a cluster of 4 Al atoms on a MoS2 monolayer (lowest in energy among the flat-lying isomers) was studied in r2SCAN+rVV10, where its shortest Al-Al distance within the cluster equals 2.61 Å, its shortest distance to a surface S atom equals 2.43 Å, its net Bader charge on the cluster equals 1.57 e, its net Hirshfeld spin moment on the cluster equals 0.0 μB and its adhesion energy against the free cluster frozen in this shape (positive if bound) equals 2.39 eV.

Within r2SCAN+rVV10, a 6-atom Al cluster on bare ZrN(100) (lowest heaped or upright form) is found to have a shortest Al-Al distance within the cluster of 2.63 Å, a shortest distance to a surface N atom of 1.99 Å, a net Bader charge on the cluster of 0.94 e, a net Hirshfeld spin moment on the cluster of 0.0 μB and an adhesion energy against the free cluster frozen in this shape (positive if bound) of 11.85 eV.

a cluster of 3 Al atoms on a WS2 monolayer (minimum-energy piled-up or vertical arrangement) was studied in r2SCAN+rVV10, where its shortest Al-Al distance within the cluster equals 2.54 Å, its shortest distance to a surface S atom equals 2.42 Å, its net Bader charge on the cluster equals 0.79 e, its net Hirshfeld spin moment on the cluster equals 0.7 μB and its adhesion energy against the free cluster frozen in this shape (positive if bound) equals 0.96 eV.

Within r2SCAN+rVV10, Al ad-cluster of 5 atoms on Al(111) (minimum-energy piled-up or vertical arrangement) is found to have a shortest Al-Al distance within the cluster of 2.68 Å, a shortest distance to a surface Al atom of 2.67 Å, a net Hirshfeld spin moment on the cluster of 0.0 μB and an adhesion energy against the free cluster frozen in this shape (positive if bound) of 7.26 eV.

a 6-atom Al cluster on monolayer h-BN (lowest flat-lying form) was studied in r2SCAN+rVV10, where its shortest Al-Al distance within the cluster equals 2.48 Å, its shortest distance to a surface N atom equals 3.26 Å, its net Hirshfeld spin moment on the cluster equals 0.1 μB and its adhesion energy against the free cluster frozen in this shape (positive if bound) equals 0.84 eV.

Al_4/Ge(100)-p(2×2), clean, asymmetric dimers (lowest in energy among the flat-lying isomers) was studied in r2SCAN+rVV10, where its shortest Al-Al distance within the cluster equals 2.79 Å, its shortest distance to a surface Ge atom equals 2.55 Å, its net Bader charge on the cluster equals 3.61 e, its net Hirshfeld spin moment on the cluster equals 0.0 μB and its adhesion energy against the free cluster frozen in this shape (positive if bound) equals 9.37 eV.

a cluster of 6 Al atoms on TiN(111) where the next N layer is replaced in full by NH (lowest in energy among the flat-lying isomers) was studied in r2SCAN+rVV10 (remark: an idealized termination), where its shortest Al-Al distance within the cluster equals 2.62 Å, its shortest distance to a surface N atom equals 1.92 Å, its net Bader charge on the cluster equals 7.53 e, its net Hirshfeld spin moment on the cluster equals 0.0 μB and its adhesion energy against the free cluster frozen in this shape (positive if bound) equals 9.12 eV.

Within r2SCAN+rVV10, a 6-atom Al cluster on Cu(111) (lowest heaped or upright form) is found to have a shortest Al-Al distance within the cluster of 2.60 Å, a shortest distance to a surface Cu atom of 2.37 Å, a net Bader charge on the cluster of 3.66 e, a net Hirshfeld spin moment on the cluster of 0.0 μB and an adhesion energy against the free cluster frozen in this shape (positive if bound) of 10.96 eV.

Al_4 adsorbed on pristine β-Mo2N(001) (minimum-energy piled-up or vertical arrangement) was studied in PBEsol, where its shortest Al-Al distance within the cluster equals 2.57 Å, its shortest distance to a surface N atom equals 1.96 Å, its net Bader charge on the cluster equals 1.53 e, its net Hirshfeld spin moment on the cluster equals 0.0 μB and its adhesion energy against the free cluster frozen in this shape (positive if bound) equals 9.51 eV.

Within r2SCAN+rVV10, a 2-atom Al cluster on Ru(0001), with a full layer of H in fcc hollows (minimum-energy piled-up or vertical arrangement) is found to have a shortest Al-Al distance within the cluster of 2.72 Å, a shortest distance to a surface H atom of 1.94 Å, a net Bader charge on the cluster of 1.47 e, a net Hirshfeld spin moment on the cluster of 0.0 μB and an adhesion energy against the free cluster frozen in this shape (positive if bound) of 3.42 eV.

Al4 cluster adsorbed on clean MgO(100) (lowest in energy among the flat-lying isomers) was studied in r2SCAN+rVV10, where its shortest Al-Al distance within the cluster equals 2.71 Å, its shortest distance to a surface O atom equals 1.99 Å, its net Bader charge on the cluster equals 0.39 e, its net Hirshfeld spin moment on the cluster equals 0.0 μB and its adhesion energy against the free cluster frozen in this shape (positive if bound) equals 4.24 eV.

Within r2SCAN+rVV10, 3-atom aluminum cluster on the (110) surface of tungsten (lowest in energy among the flat-lying isomers) is found to have a shortest Al-Al distance within the cluster of 2.65 Å, a shortest distance to a surface W atom of 2.60 Å, a net Bader charge on the cluster of 2.06 e, a net Hirshfeld spin moment on the cluster of 0.0 μB and an adhesion energy against the free cluster frozen in this shape (positive if bound) of 9.66 eV.

Within PBEsol, 5-atom aluminum cluster on the (0001) surface of titanium (minimum-energy piled-up or vertical arrangement) (remark: the program warned about an electronic state; the slab's magnetism may be an artefact) is found to have a shortest Al-Al distance within the cluster of 2.57 Å, a shortest distance to a surface Ti atom of 2.51 Å, a net Hirshfeld spin moment on the cluster of 0.0 μB and an adhesion energy against the free cluster frozen in this shape (positive if bound) of 10.65 eV.